| Crystal | Symmetry | Method | Remark | Average electron effective mass [m_e] |
|---|---|---|---|---|
| AgYS₂ | P2/m | PBEsol | - | 0.57 |
| InGa2TeSSe | Cm | rev-vdW-DF2 | - | 0.23 |
| Ga₂Al₂InAs₅ | Imm2 | r2SCAN | - | 0.08 |
| Cd₂Zn₄Te₅Se | Cm | r2SCAN | - | 0.11 |
| Be₂K₂PAs | P6̄m2 | mTASK | - | 0.54 |
| AgRb₃I₄ | Cmmm | PBEsol | - | 0.32 |
| LiIrS2 | P-3m1 | r2SCAN | doubtful | 0.58 |
| PbGa₂MgN₄ | I4̄2m | LDA | - | 0.12 |
| Cd4Zn2Se3STe2 | C2 | PBEsol | - | 0.06 |
| Zn₂NaKAs₂ | P3̄m1 | MN15-L | - | 0.11 |
| K₃F₂Cl | P3̄m1 | PBEsol | - | 0.51 |
| SnNaAs | P3m1 | TASK | - | 0.29 |